formula & space group & system & method & result \\
\hline
cubic AlTe & Fm-3m, no. 225 & uniaxially strained by +1.5% along [001] & r²SCAN & lowest zone-centre optic mode frequency (negative when imaginary) 76.66 cm⁻¹ \\
hexagonal Gd2O3 & - & biaxial ε∥ = -2.4%, (10-10) plane & rigid-ion Morse (force field) & lowest zone-centre optic mode frequency (negative when imaginary) 86.48 cm⁻¹ \\
tetragonal PbZn3O4 & P-4m2, no. 115 & - & BLYP & lowest zone-centre optic mode frequency (negative when imaginary) 46.86 cm⁻¹ \\
Sc2H2O2SeS & Pm & - & r²SCAN & lowest zone-centre optic mode frequency (negative when imaginary) 81.63 cm⁻¹; mean clamped-ion dielectric constant 4.815; long-wavelength index of refraction (isotropic average) 2.194 \\
TiTaGaC & P-3m1 & +1.5% biaxial strain in the (0001) plane & MACE-MPA-0 (machine-learned potential) & lowest zone-centre optic mode frequency (negative when imaginary) 74.29 cm⁻¹ \\
monoclinic SbP5 & Cm, no. 8 & - & PET-MAD-S 1.6+D3(BJ) (machine-learned potential) & lowest zone-centre optic mode frequency (negative when imaginary) 77.89 cm⁻¹; Tr(κL)/3 at room temperature 11.28 W/m·K; mean κ_lat of the monoisotopic crystal at room temperature 11.36 W/m·K \\
tetragonal NaH2N & P-421m, no. 113 & - & PBEsol+D3(BJ) & lowest zone-centre optic mode frequency (negative when imaginary) 158.3 cm⁻¹ \\
tetragonal ordered Mg0.5Hg0.5S & P-4m2, no. 115 & uniaxially strained by -2% along [100] & GGA-PBEsol & lowest zone-centre optic mode frequency (negative when imaginary) 48.30 cm⁻¹ \\
rhombohedral KLaTe2 & R3m, no. 160 & - & PET-MAD-S 1.6 (machine-learned potential) & lowest zone-centre optic mode frequency (negative when imaginary) 78.79 cm⁻¹; Tr(κL)/3 at room temperature 1.991 W/m·K; lattice thermal conductivity perpendicular to the c axis at room temperature 2.415 W/m·K; c-axis phonon thermal conductivity κph at room temperature 1.145 W/m·K; mean κ_lat of the monoisotopic crystal at room temperature 2.013 W/m·K \\
orthorhombic CrB & Cmcm, no. 63 & sheared by +1.2% between the [100] and [010] axes & HSE & lowest zone-centre optic mode frequency (negative when imaginary) 279.5 cm⁻¹ \\
tetragonal Ti3Mo2Pt & P4/mmm, no. 123 & at p = 6 GPa & r²SCAN & lowest zone-centre optic mode frequency (negative when imaginary) 68.30 cm⁻¹ \\
trigonal Hf2TiS3Se3 & P3m1, no. 156 & - & r2SCAN+rVV10 & lowest zone-centre optic mode frequency (negative when imaginary) 18.99 cm⁻¹ \\